Compound	Case	Theory	Remark	Result
bare bixbyite In2O3(111)	ligand transfer O* + SF4 → O-SF3* + F*, which hands F to a top In atom (originally bonded to 5 O), 1.78 nm² cell	rev-vdW-DF2//r2SCAN+rVV10	not checked against measurements; other bonds change too; the ligand ends on another atom	reaction energy (from the separated reactants to the product) -2.25 eV
(111)-stacked superlattice of perovskite-structured SrTiO3 and CaTiO3	2 and 2 cation planes in turn, stress-free, space group P1, pseudocubic axes a ≤ b ≤ c, single domain at 0 K and fixed strain	r2SCAN+rVV10 with PBEsol's Born charges and ε∞	this method missed its lab check; a very soft mode makes the permittivity uncertain normal to the layers; functionals disagree over twofold along one direction; functionals disagree on whether it's polar; the cell is polar, so this may be a frozen ferroelectric's response; omits the quantum motion that keeps real SrTiO3 non-polar	lowest principal static permittivity 660; middle principal static permittivity 1090; highest principal static permittivity 2650
Ge–O scission in GeO2 by NH2OH(aq) (attacking atom: O, cluster model: Ge(OH)3-OGe(OH)3)	explicit solvation by 3 further H2O, 1 mol dm⁻³ etchant, by an associative mechanism	LC-ωPBE-D3(BJ)/SMD//B3LYP-D4	this method missed its lab check; the change with temperature is unreliable	log10 of the Eyring rate per bond in s⁻¹ (80 °C, 1 mol/L of etchant) 2.5
organosilicate glass (SiCOH) with CH3/Si = 1 (Si22C22O33H66 model)	reaction Si-O + H2O → Si-OH + H-O of one molecule with one Si-O bond, one typical bond, r = 1.62 Å, θ(Si–O–Si) = 168°, nearest neighbors of attacked Si: 3 O and 1 C, of leaving O: 2 Si	r2SCAN+rVV10	this method missed its lab check on reaction energies; the glass is a bond-switching model	free energy of reaction (each gas at 1 bar, 25 °C) 0.37 eV; free energy of reaction (each gas at 1 bar, 400 °C) 0.99 eV; free energy of reaction (each gas at 1 bar, 900 °C) 1.78 eV